DFT results

Nb2AsP [Cm], -4.5% uniaxial strain along [100] | TPSS | density of states within about 0.4 eV of the Fermi energy 0.249 states/eV per atom